First-principles data

With r2SCAN+rVV10, we obtain for Cd1 K2 Sn1 (space group Cmcm, orthorhombic) a cell volume per atom of 37 A^3/atom.
Calculations on Al1 Sc1 Si1 (space group Cmcm, orthorhombic) with phonons alone in r2SCAN, at 300 K yield an electron λ_mfp (300 K, r2SCAN) of 12.7 nm.
Calculations on Ba1 P2 W2 (space group P-6m2, hexagonal) with DFT-r2SCAN yield a calculated bandgap energy of 0.0 eV.
Calculations on rhombohedral SbI3 (space group R-3) with DFT-HSE06 yield a calculated bandgap energy of 2.6 eV. Measurements on SbI3 (R-3) find a band gap of 2.3 eV.
With DFT-r2SCAN, we obtain for Mg2 Os3 Si1 (space group P6_3/mmc, hexagonal) a calculated bandgap energy of 0.0 eV.
With r2SCAN, for the best-conducting or the mean polarisation, we obtain for In2 Li1 Pd1 (space group Fm-3m, cubic) (remark: above a zero of ε1 at 1.78 eV that is too damped to count) an E_pl of the lowest plasmon mode (best-conducting or average polarization) of 12.00 eV.
Calculations on gamma-indium(II) selenide with rev-vdW-DF2 yield a cell volume per atom of 30 A^3/atom.
With DFT-PBEsol, we obtain for Y3ZnCl3 (space group Pm-3m) a theoretical density of 4.30 g/cm³ and a Fermi-level density of states of 0.13 per eV per atom.